Calculated properties

| formula | space group | case | theory | volume [Å³/atom] |
|---|---|---|---|---|
| STeZn₂ | R3m, rhombohedral | - | vdW-DF-C09 | 24.2 |
| S₃SeTiW | P3m1, trigonal | - | HSE06+D3(BJ) | 17.9 |
| As₂Ga₃In₃Sb₄ | P3m1, trigonal | - | r2SCAN-L | 30.0 |
| Br₆K₂LaRb | R3, rhombohedral | - | MACE-MPA-0 (machine-learned potential) | 43.6 |
| Al₆As₃GaSb₄ | R3m, rhombohedral | - | LDA | 25.6 |
| Ag₅Si | Amm2, orthorhombic | - | MS-B86bl | 16.6 |
| Co₄Ir₃Ni | C222, orthorhombic | - | HISS | 12.9 |
| AgSn₂ | I4/mcm, tetragonal | - | HSE06 | 23.8 |
| GeTiV | P6̄2m, hexagonal | - | MACE-MPA-0 (machine-learned potential) | 15.2 |
| CaGeIn₄Se₈ | R3m, rhombohedral | - | HSE06 | 27.8 |
| MgO₆P₂ | P3̄1m, trigonal | - | PBEsol | 8.7 |
| HfInNb₃Pt | P1, triclinic | - | r2SCAN | 18.4 |
| Co₃Nb₂Ni₃ | C222, orthorhombic | - | HSE06 | 12.5 |
| Na₂OTeZn | P4/mmm, tetragonal | - | r2SCAN | 18.0 |
| Cu₂NiSn₂ | P6̄m2, hexagonal | - | HSE06 | 16.4 |
| W2TiSiC4 | P3m1 | -1% biaxial strain in the (0001) plane | HISS | 11.8 |
| AlZn | R3̄m, rhombohedral | - | BEEF-vdW | 16.0 |
| V3Mo2Pd | P4/mmm | - | r2SCAN | 14.3 |
| BiCa₂MgSb | Cmc2₁, orthorhombic | - | PBEsol | 29.4 |
| CGd₃Sc | Pm3̄m, cubic | - | HSE06 | 26.3 |
| CGeSi₂ | P4̄m2, tetragonal | uniaxial strain ε = -1.5% along [100] | HSE06 | 14.9 |
| CoPd₅ | Cmmm, orthorhombic | - | EAM (force field) | 14.2 |
| LaPb₂PdZn | I4̄m2, tetragonal | - | PBEsol | 24.1 |
| AlCuTe₂ | I4̄2d, tetragonal | under biaxial strain of -1.6% in the (001) plane | optB86b-vdW+U | 27.3 |